Simulation summary

| Crystal | Symmetry | Functional | Result | lab value |
|---|---|---|---|---|
| Ce2SiS5 | P21/c, no. 14 | HSE | calculated VBM–CBM gap 3.20 eV | band gap 2.34 eV (monoclinic) |
| Bi2La2Ba2P | I4/mmm, no. 139 | r2SCAN+rVV10 | modulus of rigidity 20.0 GPa; Young's modulus 51.4 GPa; Poisson ratio 0.28; crystal density 5.99 g/cc; bulk modulus (K) 39.2 GPa; A^U 2.3 | - |
| K2AgF5 | C2/c | r²SCAN | effective mass of electrons 0.83 m_0 | - |
| PdCr2V3 | P4/mmm, no. 123 | r²SCAN | mean atomic volume 13.4 Å³ per atom | - |